Task: estimate the optB86b-vdW result for monoclinic SnMnSe$_{4}$ (C2/m) (remark: doubtful: it includes the strain energy of another functional's geometry).
Answer: ΔH$_{f}$ -0.36 eV per atom

Q: What does HSE06 give for tetragonal ScY$_{4}$As$_{5}$ (I4/m)?
A: The DOS near E$_{F}$ (about ±0.4 eV) is 0.070 states/eV per atom.